Calculated properties

Crystal; Case; Theory; Remark; Electron affinity (EA) [eV]
ordered PdTe0.5Se0.5S; free-standing 2D crystal; DFT (PBE); doubtful; 4.05
tin zinc oxide SnZnO2; free-standing 2D crystal; DFT (PBE); doubtful; 5.34
tin platinum selenide SnPtSe4; free-standing 2D crystal, biaxial in-plane strain ε = +1.5%; optB88-vdW; -; 4.88
BiSbSe3; free-standing 2D crystal; HSE06@PBE; doubtful; 4.79
GaSe; sheet; r2SCAN+D3(BJ); -; 3.49
ZrSnN2Cl2; sheet; DFT (PBE); -; 5.59
copper fluoride CuF2; free-standing 2D crystal, lattice parameters set to AgF2 values; MS2; -; 6.23
InGaTe2; sheet; SCAN; doubtful; 3.96
ordered GaSe0.5S0.5; free-standing 2D crystal; DFT (PBE); -; 3.95
indium selenide InSe; free-standing 2D crystal, biaxial in-plane strain ε = +1%; AM05; -; 4.46
Sb2Se3; sheet, -1% biaxial strain in its plane; HSE06 hybrid DFT; -; 4.27
ordered Sb2Se1.5Te1.5; free-standing 2D crystal; PBE+D3(BJ); doubtful; 4.30
HfSn2S6; sheet; DFT (PBE); -; 5.64
platinum telluride PtTe2; free-standing 2D crystal, +1.5% uniaxial strain along the shortest lattice vector; r2SCAN meta-GGA; -; 4.09
BrINbO; free-standing 2D crystal; DFT (PBEsol); -; 4.48
zirconium platinum sulfide ZrPtS4; free-standing 2D crystal, in-plane uniaxial ε = +1%, ⊥ shortest lattice translation; DFT (PBEsol); -; 5.20
VBr3; sheet, +1.5% biaxial strain in its plane; HSE06 hybrid DFT; -; 4.99
yttrium chloride YCl3; free-standing 2D crystal, biaxial in-plane strain ε = +0.75%; HSE06@PBE; -; 2.62
BiGeSbTe4; free-standing 2D crystal; PBE+rVV10L; doubtful; 4.28
SSeW; free-standing 2D crystal; WC; doubtful; 3.42
BN; sheet; r2SCAN+rVV10; -; 0.86
tungsten molybdenum sulfide WMo2S6; free-standing 2D crystal, biaxial in-plane strain ε = +1.2%; DFT (PBE); -; 4.44
zinc tin iodide ZnSnI4; free-standing 2D crystal; DFT (PBE); -; 4.04
S3Se3Sn2Ti; free-standing 2D crystal; MS2; doubtful; 5.91
P; free-standing 2D crystal; vdW-DF-cx; -; 4.25
ordered In0.5Ga0.5Se; free-standing 2D crystal; r2SCAN meta-GGA; doubtful; 4.36
BiSbSeTe2; free-standing 2D crystal; DFT (PBE); doubtful; 4.35
zirconium tin sulfide ZrSnS4; free-standing 2D crystal; HSE06 hybrid DFT; -; 6.14
Bi5SbTe9; free-standing 2D crystal, biaxial in-plane strain ε = +1%; DFT (PBEsol); -; 4.59
SbGaSe2Te; sheet, +0.5% biaxial strain in its plane; PW91; doubtful; 4.47
Ga6SSe2Te3; free-standing 2D crystal, biaxial in-plane strain ε = +2%; DFT (PBE); doubtful; 4.30
ordered Sn0.5Ge0.5S; free-standing 2D crystal, in-plane uniaxial ε = -1.5%, ⊥ shortest lattice translation; rev-vdW-DF2; -; 3.94